Lu3Ga5O12 garnet | r2SCAN | orientation-averaged linear CTE (1000 K) 9.1 ppm/K | orientation-averaged linear CTE (1300 K) 9.2 ppm/K